1. NbSe₃ (001) (P2₁/m)/CaWO₄ (001) (I4₁/a) junction: r²SCAN+rVV10 (remark: this method failed a lab check: work of separation) work of separation 0.24 J/m²
2. Ba1 Ga2 S6 Si1 (P1, #1): r2SCAN rms displacement at 298 K (Ba, a) 0.143 Å, rms displacement at 298 K (Ba, b) 0.147 Å, rms displacement at 298 K (Ba, c) 0.143 Å, rms displacement at 298 K (Ga, a) 0.105 Å, rms displacement at 298 K (Ga, b) 0.099 Å, rms displacement at 298 K (Ga, c) 0.097 Å
3. Au1 Ni4 Sc5 (P4/mmm, #123): r2SCAN field gradient Vzz (Au) -6.54 ×10²¹ V/m², field gradient's asymmetry (Au) 0.00, quadrupole coupling size (Au) 86.5 MHz, highest NQR line (Au) 43.3 MHz
4. Al1 Ce1 H2 Ir1 (P6₃/mmc, #194), 193Ir Mössbauer spectroscopy: r2SCAN quadrupole splitting (Ir) -0.90 mm/s, field gradient Vzz (Ir) -5.79 ×10²¹ V/m², field gradient's asymmetry (Ir) 0.20
5. Ti2CoNi (Amm2): r2SCAN Curie Weiss temperature 87 K
6. CsV(SO4)2 (P-3), at 600 K: r²SCAN+U four phonon percent of heat carrying phonons scattering 21, tunnelling percent of conductivity 27
7. Sr(BrO₃)₂·H₂O (C2/c, #15), mobile holes (h⁺): HSE06 + spin-orbit coupling (remark: The holes are so heavy that they may hop rather than move in bands, which the calculation assumes) Seebeck coefficient at 300 K (doping 1e+18 per cm³) 772 μV/K, Seebeck coefficient at 300 K (doping 1e+19 per cm³) 573 μV/K, Seebeck coefficient at 300 K (doping 1e+20 per cm³) 375 μV/K, Seebeck coefficient at 300 K (doping 1e+21 per cm³) 178 μV/K
8. Ga2TeSe4 (I4/m), holes: HSE06 + spin-orbit coupling Seebeck coefficient at 300 K (doping 1e+18 per cm³) 587 μV/K, Seebeck coefficient at 300 K (doping 1e+19 per cm³) 390 μV/K, Seebeck coefficient at 300 K (doping 1e+20 per cm³) 202 μV/K, Seebeck coefficient at 300 K (doping 1e+21 per cm³) 88 μV/K
9. AgAuIn (P4/nmm): r2SCAN field gradient Vzz (Au) -12.6 ×10²¹ V/m², field gradient's asymmetry (Au) 0.00, quadrupole coupling size (Au) 167 MHz, highest NQR line (Au) 83.3 MHz
10. Zr4Fe2In5 (P2/m): r²SCAN + spin-orbit coupling magnetic anisotropy constant 0.029 MJ/m³, magnetic anisotropy energy 0.021 meV per magnetic atom
11. Pt1 Ru2 Zr3 (P4/mmm, #123): r2SCAN field gradient Vzz (Pt) -2.72 ×10²¹ V/m², field gradient's asymmetry (Pt) 0.00
12. Cr1 O6 Ta1 Y1 (P-31c, #163): r²SCAN + spin-orbit coupling orbital moments (spins along [1 −1 0], Cr) -0.036 μB
13. Mo2CrB2 (Immm): r²SCAN + spin-orbit coupling magnetic anisotropy constant 0.057 MJ/m³, magnetic anisotropy energy 0.019 meV per magnetic atom, spin magnetisation 0.05 T
14. Al2Si2O7 (C2/c), Ti on Al's site, in the growth that favours it most: r²SCAN with HSE06 band edges formation energy with Fermi level in mid gap 0.45 eV
15. Br8 Hg2 K1 Rh1 (P-1, #2): r²SCAN+rVV10 field gradient Vzz (Hg) -21.2 ×10²¹ V/m², field gradient's asymmetry (Hg) 0.85
16. Ba1 Ir1 Mg2 Zn1 (P4/mmm, #123): r2SCAN field gradient Vzz (Ir) -12.2 ×10²¹ V/m², field gradient's asymmetry (Ir) 0.00, quadrupole coupling size (Ir) 241 MHz, highest NQR line (Ir) 121 MHz
17. Ag1 As1 Cu2 S4 (I-42m, #121), point defect As(Cu): DD-RSH-CAM (remark: further charges may be stable) transition level above valence band (+2/0) 0.40 eV, transition level below conduction band (+2/0) 1.09 eV, transition level above valence band (0/-2) 1.10 eV, transition level below conduction band (0/-2) 0.39 eV
18. Ag1 As1 O5 Sn1 (C2/c, #15), point defect Mn(Sn), in equilibrium with the phases into which the crystal would decompose: r²SCAN with HSE06 band edges (remark: further charges may be stable) formation energy with Fermi level in mid gap 0.63 eV
19. Ba10 Bi3 Sb3 (P-62m, #189): r²SCAN+rVV10 theoretical band gap 0.5 eV
20. Ag2 O5 S2 Sc2 Sr3 (I4/mmm, #139): r²SCAN + spin-orbit coupling undoped conductivity over relaxation time (900 K) 5.8e-05 ×10¹⁸ per Ω m s
21. RbIO₃ (11-20) (R3m) deposited on Bi₂S₃ (100) (Pnma): r²SCAN+rVV10 with HSE06 band edges conduction offset (film less substrate) 1.43 eV
22. Mg2 S4 Se1 Zn3 (I-4m2, #119), mobile holes (h⁺): HSE06 + spin-orbit coupling Seebeck coefficient at 900 K (doping 1e+18 per cm³) 782 μV/K, Seebeck coefficient at 900 K (doping 1e+19 per cm³) 583 μV/K, Seebeck coefficient at 900 K (doping 1e+20 per cm³) 385 μV/K, Seebeck coefficient at 900 K (doping 1e+21 per cm³) 188 μV/K
23. TaN (11-20) (P-62m)/HfSiO₄ (110) (I4₁/amd) junction: r²SCAN+rVV10 interface dipole -0.24 eV
24. NiₓMn₁₋ₓTiO₃ (x = 0.75) (R-3, #148), random substitutional alloy: r²SCAN+U net spin moment 0.00 μB/atom
25. Ni1 Sc8 Sn2 (C2/m, #12): r2SCAN Curie Weiss temperature 78 K
26. Ge3 La2 Pd4 Pt1 (P-4m2, #115): r2SCAN field gradient Vzz (Pt) 5.75 ×10²¹ V/m², field gradient's asymmetry (Pt) 0.00
27. Be2 Se1 Te1 (I-42d, #122), point defect Teᵢ: HSE06 transition level above valence band (+2/0) 0.22 eV, transition level below conduction band (+2/0) 2.73 eV, transition level above valence band (0/-2) 2.68 eV, transition level below conduction band (0/-2) 0.28 eV
28. Al1 Ba12 Zn6 (Im-3, #204): r2SCAN field gradient Vzz (Ba) 6.64 ×10²¹ V/m², field gradient's asymmetry (Ba) 0.49, quadrupole coupling size (Ba) 37.9 MHz, highest NQR line (Ba) 19.7 MHz, field gradient Vzz (Zn) -3.22 ×10²¹ V/m², field gradient's asymmetry (Zn) 0.91
29. PaN (100) (Fm-3m)/MgAl₂O₄ (100) (Fd-3m) junction: r²SCAN+rVV10 interface dipole -1.64 eV
30. P1 Si1 Zn1 (C2/m, #12): r²SCAN + spin-orbit coupling (remark: The undoped crystal's own electrons and holes change the coefficient by 10 μV/K or more up to 10¹⁹ per cm³ at 300 K, up to 10²⁰ at 600 K and up to 10²⁰ at 900 K, and the second set's often at heavier doping and lower temperature too. Those values, of which some even have their sign reversed, hang on the overlap, and on giving electrons and holes the same relaxation time. r2SCAN can close a real gap. HSE06 gives these bands a gap of 0.37 eV) undoped Seebeck coefficient (best conducting, 300 K) 0 μV/K
31. Co2 In5 Ti4 (P2/m, #10): r²SCAN + spin-orbit coupling magnetic anisotropy constant 0.054 MJ/m³, magnetic anisotropy energy 0.033 meV per magnetic atom
32. La3 Sn2 (P4/mbm, #127), 119Sn Mössbauer spectroscopy: r2SCAN quadrupole splitting (Sn) -1.44 mm/s, field gradient Vzz (Sn) 17.1 ×10²¹ V/m²